Calculated properties

Q: What does HSE06 hybrid DFT give for O vacancy near the amorphous Y$_2$O$_3$/amorphous SiO$_2$ interface (at a depth of 2.7 Å in amorphous Y$_2$O$_3$ from interface 1, 4-fold coordinated by Y) (remark: one site in one model)?
A: The net spin moment (charge state 0) is 0.00 μB and the shortest distance across the vacancy, Y-Y (charge state 0) is 3.66 Å.

Task: estimate the HSE06 hybrid DFT result for C on Si's site with added F near the interface of nitrided SiO2 on the polar faces of 4H-SiC (depth 5.8 Å into 4H-SiC measured from interface 1, the (0001) Si face of 4H-SiC facing nitrided SiO$_2$) (remark: one site in one model).
Answer: net spin moment (charge state +1) 0.00 μB

Q: What does HSE06 hybrid DFT give for V_O+H near the SiO$_2$/Si$_{0.75}$Ge$_{0.25}$(110) interface, with the Si$_{0.75}$Ge$_{0.25}$ strained to Si (0.3 Å into the a-SiO$_2$ from interface 1) (remark: one site in one model)?
A: The net spin moment (charge state 0) is 1 μB, the length of the H atom's shortest bond, to Si (charge state 0) is 1.481 Å, the intrinsic atomic orbital (IAO) charge of the H atom (charge state 0) is -0.21 e and the largest Hirshfeld spin of one atom, on Si (charge state 0) is 0.51 μB.

Q: What does HSE06 hybrid DFT give for oxygen-vacancy–chlorine complex near the interface of an amorphous HfO$_2$ film on amorphous SiO$_2$ (5.5 Å into the a-HfO$_2$ from interface 1) (remark: one site in one model)?
A: The net spin moment (charge state +2) is 1 μB, the length of the Cl atom's shortest bond, to Hf (charge state +2) is 2.584 Å, the intrinsic atomic orbital (IAO) charge of the Cl atom (charge state +2) is -0.18 e and the largest Hirshfeld spin of one atom, on O (charge state +2) is 0.68 μB.

Task: estimate the HSE06 hybrid DFT result for an adatom of Ga on free-standing monolayer 2H-MoTe2 (remark: the spin is unsure; may be a broken-symmetry spin state; such sites, shapes and spins missed their lab check).
Answer: net spin moment (charge -1) 0.0 μB

Q: What does HSE06 hybrid DFT give for an N dangling bond (backed by two Si) with added CH3 near the interface of nitrided SiO2 on Si(001) (2.0 Å into the a-SiO$_2$ from interface 2) (remark: one site in one model)?
A: The net spin moment (charge state 0) is 0.00 μB.

Q: What does HSE06 hybrid DFT give for extra H atom at an interstitial site near the amorphous La$_2$O$_3$/amorphous SiO$_2$ interface (z = 1.6 Å into a-La$_2$O$_3$ (z = 0 at interface 2), bonding neighbors: q = +1, 1 La + 1 O, and q = -1, 4 La) (remark: one site in one model; its depth differs with its charge)?
A: The net spin moment (charge state -1) is 0.00 μB, the length of the H atom's shortest bond, to La (charge state -1) is 2.241 Å and the intrinsic atomic orbital (IAO) charge of the H atom (charge state -1) is -0.19 e.

Q: What does r²SCAN+rVV10 give for one N atom on free-standing monolayer 1H-MoS2 with O in place of one S of the upper face (at its deepest site) (remark: bonds of the sheet break open)?
A: The net spin moment is 1 μB.

Task: estimate the HSE06 hybrid DFT result for a near-interface Ga dangling bond (three N neighbours) with an extra Br, SiO$_2$ on polar-face GaN (0.7 Å from the SiO$_2$/Ga-face GaN(0001) interface (interface 1), on the GaN side) (remark: one site in one model; the passivant also bonds to other atoms).
Answer: net spin moment (charge state +2) 0.00 μB, length of the Br atom's shortest bond, to O (charge state +2) 2.026 Å and intrinsic atomic orbital (IAO) charge of the Br atom (charge state +2) 0.65 e

Q: What does HSE06 hybrid DFT give for an O vacancy with added S near the interface of amorphous HfO2 on amorphous InGa3Zn2O8 (0.7 Å into the amorphous InGa3Zn2O8 from interface 1) (remark: one site in one model)?
A: The net spin moment (charge state +5) is 1 μB, the length of the S atom's shortest bond, to O (charge state +5) is 1.484 Å, the intrinsic atomic orbital (IAO) charge of the S atom (charge state +5) is 1.23 e and the largest Hirshfeld spin of one atom, on S (charge state +5) is 0.45 μB.

Task: estimate the HSE06-D3(BJ) on r²SCAN+rVV10 geometries result for a single silicon atom on a pristine suspended single-layer 1H-WSe$_2$ membrane (atom at the site where it lands).
Answer: net spin moment 2 μB and calculated gap between the filled and empty levels at Γ (in a periodic sheet of 81 atoms) 1.41 eV

Task: estimate the r2SCAN meta-GGA result for a single Ag interstitial in silicon-rich amorphous SiN:H with 13% H content (defect charge -1, energetically preferred site of each cell, arithmetic mean over cells) (remark: the glass is a bond-switching model).
Answer: net spin moment 0.0 μB

Q: What does HSE06 hybrid DFT give for a Ge vacancy near the interface of HfO2 on Ge(001) (0.5 Å into the Ge from interface 1, the upper (001) face of Ge against HfO2, at a site bonded to 2 Ge + 2 O) (remark: one site in one model)?
A: The net spin moment (charge state 0) is 0.00 μB and the shortest distance across the vacancy, O-Ge (charge state 0) is 1.78 Å.

Q: What does HSE06 hybrid DFT give for extra O atom at an interstitial site near the amorphous Al$_2$O$_3$/amorphous InGa$_3$Zn$_2$O$_8$ interface (z = 5.4 Å into a-Al$_2$O$_3$ (z = 0 at interface 1), bonding neighbors: q = 0, 1 Al + 1 O, and q = -2, 3 Al) (remark: one site in one model)?
A: The net spin moment (charge state -2) is 0.00 μB, the length of the O atom's shortest bond, to Al (charge state -2) is 1.793 Å and the intrinsic atomic orbital (IAO) charge of the O atom (charge state -2) is -0.90 e.

Q: What does HSE06 hybrid DFT give for an O vacancy in the interfacial region between HfO$_2$ and the Ga-terminated GaAs(001) substrate (3.5 Å into the amorphous HfO2 from interface 2, the lower cation-terminated (001) face of GaAs against HfO2, at a site bonded to 2 Hf) (remark: one site in one model)?
A: The net spin moment (charge state +1) is 1 μB, the shortest distance across the vacancy, Hf-Hf (charge state +1) is 3.79 Å and the largest Hirshfeld spin of one atom, on Hf (charge state +1) is 0.35 μB.

Task: estimate the HSE06 hybrid DFT result for the oxygen interstitial (O_i) in the vicinity of the interface between HfO$_2$/SiO$_2$ and Si$_{0.5}$Ge$_{0.5}$(001) coherently strained to silicon (0.8 Å into the amorphous SiO$_2$ from interface 1, the upper (001) face of Si$_{0.5}$Ge$_{0.5}$, bound to 2 silicon atoms in charge 0 and 2 in charge -2) (remark: one site in one model; its rebonding leaves an atom further out short of a bond; its depth differs with its charge).
Answer: net spin moment (charge state -2) 0.00 μB, length of the O atom's shortest bond, to Si (charge state -2) 1.634 Å and intrinsic atomic orbital (IAO) charge of the O atom (charge state -2) -0.92 e

Task: estimate the HSE06 hybrid DFT result for Nb substituting for Mo next to C substituting for S in free-standing single-layer 2H-MoS$_2$ (remark: such sites, shapes and spins missed their lab check).
Answer: net spin moment (charge +1) 0.0 μB, distance from the Nb atom to its nearest neighbour, C (charge +1) 2.17 Å, Bader charge of the Nb atom (charge +1) 1.78 e, distance from the C atom to its nearest neighbour, Mo (charge +1) 1.95 Å, Bader charge of the C atom (charge +1) -0.94 e and net spin moment (charge 0) 1 μB

Q: What does RPBE-D3(0) on r²SCAN+rVV10 geometries give for one Cl atom on free-standing monolayer h-BN, Stone–Wales defected (transition state for passage through the defect, whose two faces differ after relaxation, one taken as the upper) (remark: bonds of the sheet break open; new bonds form within the sheet; the guest pulls one of the sheet's atoms from its place; the atom heals the defect)?
A: The net spin moment is 1 μB.

Q: What does HSE06 hybrid DFT give for Mo_N defect in a freestanding h-BN monolayer (remark: the spin is unsure; such sites, shapes and spins missed their lab check)?
A: The net spin moment (charge +1) is 0.0 μB.

Task: estimate the HSE06 hybrid DFT result for oxygen-vacancy–hydrogen complex near the interface of an amorphous ZrO$_2$ film on amorphous Al$_2$O$_3$ (0.1 Å into the a-Al$_2$O$_3$ from interface 1) (remark: one site in one model).
Answer: net spin moment (charge state 0) 1 μB, length of the H atom's shortest bond, to Al (charge state 0) 1.703 Å, intrinsic atomic orbital (IAO) charge of the H atom (charge state 0) -0.30 e and largest Hirshfeld spin of one atom, on Zr (charge state 0) 0.43 μB

Task: estimate the HSE06 hybrid DFT result for W on Ga's site with added F near the interface of amorphous HfO2 on amorphous InGaZnO4 (1.4 Å into the amorphous InGaZnO4 from interface 1) (remark: one site in one model).
Answer: net spin moment (charge state +2) 0.00 μB

Q: What does HSE06 hybrid DFT give for an O vacancy near the interface of Al2SiO5 on GaN(0001) (3.7 Å into the amorphous Al2SiO5 from interface 2, the N face, (000-1), of GaN against Al2SiO5, at a site bonded to 1 Al + 1 Si) (remark: one site in one model)?
A: The net spin moment (charge state 0) is 0.00 μB and the shortest distance across the vacancy, Si-Al (charge state 0) is 3.20 Å.

Task: estimate the HSE06+D3(BJ) result for interstitial H near the interface of amorphous Al2O3 on SnO(001) (0.0 Å into SnO from interface 1, charge +1 configuration bonded to 1 O, charge -1 configuration bonded to 1 Sn) (remark: one site in one model).
Answer: net spin moment (charge state -1) 0.00 μB, length of the H atom's shortest bond, to Sn (charge state -1) 1.823 Å and intrinsic atomic orbital (IAO) charge of the H atom (charge state -1) -0.20 e

Q: What does HSE06+D3(BJ) give for an O dangling bond (backed by two Hf) with F in place of the O near the interface of amorphous HfO2 on monolayer MoS2 (1.4 Å into the a-HfO$_2$ from interface 2) (remark: one site in one model)?
A: The net spin moment (charge state 0) is 0.00 μB, the length of the F atom's shortest bond, to Hf (charge state 0) is 2.058 Å and the intrinsic atomic orbital (IAO) charge of the F atom (charge state 0) is -0.53 e.